First-principles data

Calculations on extra O atom at an interstitial site near the amorphous SiO$_2$/amorphous InGaZnO$_4$ interface (a-InGaZnO$_4$, distance to interface 1: 4.7 Å, bonded neighbors at q = +2: 1 In, 1 O, 1 Zn, at q = -2: 1 Ga, 1 In, 1 Zn) with HSE06 (remark: one site in one model; a metastable level; not converged with the cell's size; this method missed its lab check) yield a -1/-2 trap level above the valence band edge of amorphous InGaZnO$_4$ of 1.32 eV, a trap level (-1/-2) below E$_C$ of a-InGaZnO$_4$ of 1.31 eV, a -1/-2 trap level above the valence band edge of amorphous SiO$_2$ of 1.68 eV and a trap level (-1/-2) below E$_C$ of a-SiO$_2$ of 5.79 eV.
Calculations on O-site N near the a-Al$_2$O$_3$/a-InGaZnO$_4$ interface (a-InGaZnO$_4$ side, 6.6 Å from interface 2, local coordination 2 Ga + 1 In + 1 Zn) with HSE06 (remark: one site in one model; a metastable level; the glass itself may hold the carrier; includes a wider rearrangement of the stack; not converged with the cell's size; its depth differs with its charge; this method missed its lab check) yield a +1/0 trap level above the valence band edge of amorphous InGaZnO$_4$ of 1.86 eV, a trap level (+1/0) below E$_C$ of a-InGaZnO$_4$ of 0.76 eV, a +1/0 trap level above the valence band edge of amorphous Al$_2$O$_3$ of 1.80 eV and a trap level (+1/0) below E$_C$ of a-Al$_2$O$_3$ of 3.64 eV.